C7Si5 (space group C2, No. 5) was studied in DFT (PBEsol), where its lowest Γ-point phonon frequency excluding acoustic modes (imaginary reported as negative) equals 256.2 cm⁻¹.